First-principles data

HSE06 ΔSCF on r²SCAN+rVV10 geometries predicts that an N atom (in C7H11NZr; bonded to 2 C and Zr; accepting an H bond from O) of the adsorbed product of the step O-Zr(C5H5)(NMe2)2* + H → O-Zr(C5H5)(NMe2)* + HNMe2 (earlier: ZrCp(NMe2)3 binds at O-H and loses NMe2 as HNMe2) on α-cristobalite SiO₂(101) surface with 4.9 single silanol groups per nm² (coverage 0.61 per nm²) (remark: its lab check passed, but had no case like this; the product may have lower forms) has a core-level N 1s binding energy (from the vacuum level of the adsorbate-free surface, calibrated to one measured line) of 402.94 eV.
PBEsol ΔSCF on r²SCAN+rVV10 geometries predicts that a surface N atom (bonded to 2 H, and to Si of the adsorbate; accepting an H bond from N, donating an H bond to N; 1.0 Å above the adsorbate-free surface's top heavy atom) beside reacted SiF2 (turned into F2H2NSi (with NH2 from the slab, on Si)) on β-Si3N4(0001) with 6.0 NH2 and 6.0 NH per nm² (coverage 0.67 per nm²) (remark: its lab check passed, but had no case like this; other products may be lower) has a core-level N 1s binding energy (from the vacuum level of the adsorbate-free surface, calibrated to one measured line) of 402.59 eV and a core-level N 1s binding-energy shift (relative to the substrate's own line) of 2.04 eV.